Computed values

compound & space group & system & method & remark & ⁶⁹Ga isotropic hyperfine coupling [MHz] & dipolar hyperfine coupling T(⁶⁹Ga) (A∥ = A_iso + 2T) [MHz] \\
\hline
beta-Ga2O3 & C2/m & Al on Ga's site next to a vacancy of Ga, charge -1, spin 1, on the Ga site with 4 O at a mean 1.84 Å and the Ga site with 4 O at a mean 1.84 Å, about C2h symmetry, nucleus: Ga with 4 O at 1.82 to 1.88 Å, 3.23 Å from the atom with the most spin, mean of 4 alike & DD-PBE0 on HSE06 geometries & the isotropic part lacks core polarization & -1.53 & 0.20 \\